First-principles data

According to ωB97M-V//ωB97X-D3(BJ), gaseous CoO2⁺ (rearranged, cation of: cobalt dioxide) (remark: spin-contaminated; lacks the spin-orbit correction) has a ground-state spin multiplicity of 3.